DFT results

Crystal, Symmetry, Method, Result, experiment
Li₅MgSnBi, "R3m, No. 160", GGA-PBE, density 4.14 g/cm³; energy above competing phases 9 meV/atom; cohesive energy 2.35 eV/atom; states at Fermi level 0.05 per eV per atom, -
ThCuGe, P63/mmc, r²SCAN, density 9.77 g/cm³; cohesive energy 5.25 eV/atom, -
SmSiO₂N, "P4/mmm, No. 123", GGA-PBE, density 7.45 g/cm³; energy above competing phases 330 meV/atom, -
H4POCl, Cm, r2SCAN+D4, density 1.49 g/cm³; energy above competing phases 130 meV/atom, -
LaZnNTe, "P6₃mc, No. 186", r²SCAN, density 6.22 g/cm³; energy above competing phases -25 meV/atom; cohesive energy 4.30 eV/atom, -
KInSn₂, "I4̄2d, No. 122", r²SCAN, density 5.01 g/cm³; energy above competing phases 20 meV/atom; cohesive energy 2.68 eV/atom, -
K₄CrAgAs₃, "P2₁/m, No. 11", r²SCAN, density 3.22 g/cm³; energy above competing phases 39 meV/atom; cohesive energy 2.51 eV/atom, -
CsNa₃Th₂F₁₂, "R3, No. 146", r²SCAN, density 5.04 g/cm³; cohesive energy 5.28 eV/atom, -
NaLiLu₂O₄, "Pmma, No. 51", r²SCAN, density 7.52 g/cm³; energy above competing phases 18 meV/atom; cohesive energy 5.94 eV/atom, -
ScNiBN, "P4/nmm, No. 129", GGA-PBE, density 5.22 g/cm³; energy above competing phases 24 meV/atom; cohesive energy 6.20 eV/atom; states at Fermi level 0.41 per eV per atom, -
MgRuSn₄, "I4/mcm, No. 140", r²SCAN, density 7.68 g/cm³; energy above competing phases -18 meV/atom; cohesive energy 3.68 eV/atom; states at Fermi level 0.22 per eV per atom, -
inverse spinel nickel aluminum oxide, "Imma, No. 74", r2SCAN+U, density 4.51 g/cm³; energy above competing phases 20 meV/atom, NiAl2O4 (Fd-3m): density = 4.45 g/cm³ (293 K)
Ni₃Pd₂Cl₁₀, "C2/m, No. 12", r2SCAN+U, density 3.74 g/cm³; energy above competing phases 34 meV/atom, -
Li2MnVF6, R3, r2SCAN+U, density 3.53 g/cm³; energy above competing phases 23 meV/atom, -
Cs₂MnCl₅, "P4/mmm, No. 123", r2SCAN+U, density 3.05 g/cm³; energy above competing phases -6 meV/atom, -
Hf₃Ni₂IrAl₃, "P6̄2m, No. 189", r²SCAN, density 10.68 g/cm³; cohesive energy 5.93 eV/atom; states at Fermi level 0.49 per eV per atom, -
AcCl₂F, "P6₃/mmc, No. 194", optB86b-vdW, density 5.15 g/cm³; energy above competing phases 45 meV/atom, -
RbPO3, Cmcm, r²SCAN, density 2.91 g/cm³; energy above competing phases 67 meV/atom; cohesive energy 4.91 eV/atom, -
Ba₂ZnF₆, "I4/mmm, No. 139", r²SCAN, density 5.56 g/cm³; energy above competing phases 4 meV/atom; cohesive energy 4.87 eV/atom, -
Lu₂CSe, "R3̄m, No. 166", r2SCAN+rVV10, density 10.02 g/cm³; cohesive energy 6.33 eV/atom; states at Fermi level 0.034 per eV per atom, -
V₄CP₃, "P6₃/mmc, No. 194", r²SCAN, density 5.30 g/cm³; energy above competing phases 2 meV/atom; cohesive energy 5.41 eV/atom; states at Fermi level 0.40 per eV per atom, -
germanium(IV) nitride (Ge₃N₄), "I4̄3d, No. 220", r²SCAN, density 5.77 g/cm³; energy above competing phases 58 meV/atom; cohesive energy 4.50 eV/atom, Ge3N4 (phase not stated): density = 5.25 g/cm³ (300 K)
CaBiO₂Br, "I4mm, No. 107", r2SCAN+rVV10, density 6.21 g/cm³; energy above competing phases -67 meV/atom, -
Ti3Mo2As4, C2/m, r²SCAN, density 6.67 g/cm³; cohesive energy 4.75 eV/atom; states at Fermi level 0.67 per eV per atom, -